Simulation summary

- amorphous SiO2 with 4.1 OH per 100 Å² of surface, reaction [CHO2]* + HfCp(NMe2)3 → NMe2* + [CHO2]Hf(C5H5)(NMe2)2 (HfCp(NMe2)3 = (cyclopentadienyl)tris(dimethylamido)hafnium) at a full inhibitor layer of HCOOH (bound by HCOOH + OH* → CHO2* + H2O; 4.1 per nm²), less one molecule per cell,, at a gas pressure of 10 Pa, in a 1.45 nm² simulation cell: transition-state theory on ωB97M-V//r2SCAN+rVV10 (remark: not checked against measurements; from a constrained structure, not a true saddle; one patch of a glass that a learned potential made; the separated products may be too high; the slab has a lower form; with estimated vibrations) log10 of the site-normalised net rate (s⁻¹) at 150 °C, parallel reactions not considered -0.8, log10 of the site-normalised net rate (s⁻¹) at 250 °C, parallel reactions not considered -1.6, log10 of the site-normalised net rate (s⁻¹) at 350 °C, parallel reactions not considered -2.1
- bulk In2O3 [Ia-3], etch reaction 1/2 In2O3(s) + 3 HCl(g) + 2 THF(g) → InCl3(THF)2(g) + 1.5 H2O(g): HSE06-D3(BJ)//r2SCAN+rVV10 (remark: only r2SCAN+rVV10 has a lab check's verdict) overall energy of reaction per atom etched -2.11 eV
- gaseous InMe2(NHMe)⁺, doublet, cation of: dimethyl(methylamido)indium: ωB97X-D3(BJ) zero-point vibrational energy 3.375 eV
- sinoite (Si2ON2), Ir_Si defect: r2SCAN with HSE06 band edges lower limit of the stable charge states -4 e
- bare Ru(0001) surface, reaction MoCl5 → MoCl5* (between the inhibitors) at a full inhibitor layer of ethanol (bound by EtOH → C2H5O* + ½ H2; 5.7 per nm²), lateral cell area: 1.57 nm²: rev-vdW-DF2//r2SCAN+rVV10 (remark: not checked against measurements; the inhibitors move aside, over an unknown barrier; the top may be a constrained point on the way into the layer) apparent barrier (transition state vs. separated reactants) -1.10 eV
- isolated Li⁰–Kr⁰ atom pair, lowest state found, E(AB) − E(A) − E(B): scalar-relativistic CCSD(T) (remark: not checked against measurements) two-body interaction energy at 0.1 Å separation 7567.1 eV, two-body interaction energy at 0.125 Å separation 5254.3 eV, two-body interaction energy at 0.15 Å separation 3806.2 eV, two-body interaction energy at 0.2 Å separation 2181.7 eV, two-body interaction energy at 0.25 Å separation 1377.3 eV, two-body interaction energy at 0.3 Å separation 940.1 eV
- Ta2O5 [No. 12]: r2SCAN+rVV10//rev-vdW-DF2 (remark: not checked against measurements; has imaginary modes) harmonic ΔG of formation from Ta(s) + O2(g) at 200 °C and 1 bar O2 -2.775 eV/atom, harmonic ΔG of formation from Ta(s) + O2(g) at 300 °C and 1 bar O2 -2.711 eV/atom, harmonic ΔG of formation from Ta(s) + O2(g) at 400 °C and 1 bar O2 -2.648 eV/atom
- BN [No. 216], Sb_B defect, defect conc. 1E20/cm³, charge 0: PBEsol (partly with r2SCAN force constants) + T-matrix and Boltzmann transport (remark: the same calculation in r2SCAN missed its lab check; from a small supercell, whose images affect the defect strongly) average phonon-defect relaxation rate 1/τ at 3 THz, mass mismatch only 3.0 ns⁻¹, average phonon-defect relaxation rate 1/τ at 4 THz, mass mismatch only 16 ns⁻¹, average phonon-defect relaxation rate 1/τ at 6 THz, mass mismatch only 700 ns⁻¹, average phonon-defect relaxation rate 1/τ at 8 THz, mass mismatch only 230 ns⁻¹, average phonon-defect relaxation rate 1/τ at 12 THz, mass mismatch only 64 ns⁻¹, average phonon-defect relaxation rate 1/τ at 16 THz, mass mismatch only 60 ns⁻¹
- near-interface regular oxygen atom, a-HfO2 on a-In3GaZn2O8, 5.5 Å into the amorphous HfO2 from interface 1, total charge +1, reaction: O-H → H on another O, sought towards the channel's middle: DFT-r2SCAN (remark: one path at one site in one model; may include a change elsewhere in the stack; the products have a lower arrangement; not checked against measurements) activation energy for the reverse reaction, Ea,r 0.17 eV, energy change of the reaction (products minus reactants) 0.13 eV
- P42/nmc tetragonal ZrO2, In on 6.25% of cation sites, compensating O vacancies on 1.56% of O sites, zero pressure, one Zr30In2O63 SQS: r2SCAN+rVV10 (remark: not checked against measurements) BH 188 GPa, shear modulus (Voigt–Reuss–Hill average) 72 GPa
- β-Si3N4(0001) bearing 6.0 NH2 groups and 6.0 NH groups per nm², reaction N-H* + Si(OEt)4 → N-Si(OEt)3* + EtOH (first ligand exchange), 1.50 nm² slab cell: transition-state theory on rev-vdW-DF2//r2SCAN+rVV10 (remark: r2SCAN+rVV10 missed its lab check on barriers; a higher saddle may lie on the way) log10 of the rate coefficient in s⁻¹ for crossing the barrier out of the adsorbed state at 100 °C -2.1, log10 of the rate coefficient in s⁻¹ for crossing the barrier out of the adsorbed state at 200 °C 1.0, log10 of the rate coefficient in s⁻¹ for crossing the barrier out of the adsorbed state at 300 °C 3.0, log10 of the rate coefficient in s⁻¹ for crossing the barrier out of the adsorbed state at 400 °C 4.4
- free-standing (100)-cut slab of CaF₂-type CeO2 (Fm-3m) containing 2 cation planes, zero adsorbate coverage: one-shot HSE06 on r2SCAN+rVV10 orbitals and geometries (remark: this method missed its lab check; it may have no barrier to the lower form; only metastable; the k-mesh can miss a band edge) ionisation energy from the bulk band edge (face with the higher vacuum level) 7.22 eV, bulk-referenced IP of the surface with the lower vacuum energy 7.18 eV